Simulation summary

r2SCAN+rVV10 run on α-cristobalite SiO2(101) with 4.9 single silanols per nm², band of the rock of CH2 bonded to C and N (mixed with the rock of CH3 bonded to C; the higher in wavenumber of 2 such; one mode per cell) at the reacting site after the step O-SiMe3* + SiH2(NEt2)2 → O-SiH2(NEt2)* + SiMe3(NEt2) (earlier: SiMe3(NMe2) binds at O-H and loses NMe2 as HNMe2), 1.6 nm² cell (remark: the product may have lower forms) finished: proportion of the band due to the named motion = 42 %